DFT results

[DFT (r2SCAN)] Sc2ZrWOs4 (P4/mmm), (312) surface: surface energy = 2.88 J/m2